{"compound": "triclinic Pd30Rh6Te23", "space_group": "P1", "method": "r²SCAN", "formation energy with respect to competing phases [meV atom⁻¹]": 45, "density of states at the Fermi level [per eV per atom]": 0.43}
{"compound": "Al5O3N3", "space_group": "P31m", "method": "r²SCAN", "ρ [g/cc]": 2.97, "cohesive energy Ec [eV atom⁻¹]": 6.06}
{"compound": "orthorhombic PrClF2", "space_group": "Pnma", "method": "HSE06", "remark": "4f levels left out", "calculated minimum direct band gap [eV]": 6.42}
{"compound": "tetragonal magnesium telluride (MgTe)", "space_group": "P4_2/mnm", "system": "(201) slab", "method": "r²SCAN", "surface energy σ [J/m²]": 0.3}
{"compound": "CaO", "space_group": "Pm-3m", "method": "r2SCAN0", "calculated minimum direct band gap [eV]": 5.93, "ρ [g/cc]": 3.86, "formation energy with respect to competing phases [meV atom⁻¹]": 486, "lab value": "CaO (Fm-3m): density = 3.3 g/cm³ (298 K); CaO (NaCl type, Fm-3m): smallest direct gap = 6.88 eV (single crystal, 2 K, direct gap at X point)"}
{"compound": "Co8Ga7Ge5", "space_group": "P3m1", "method": "r²SCAN", "formation enthalpy [eV atom⁻¹]": -0.1}
{"compound": "rhombohedral CaTi4Ge3O12", "space_group": "R-3", "method": "r²SCAN", "average volume per atom [Å³ per atom]": 13}
{"compound": "cubic CaTh3CN3", "space_group": "Pm-3m", "method": "HSEsol", "ρ [g/cc]": 9.64, "formation energy with respect to competing phases [meV atom⁻¹]": 50}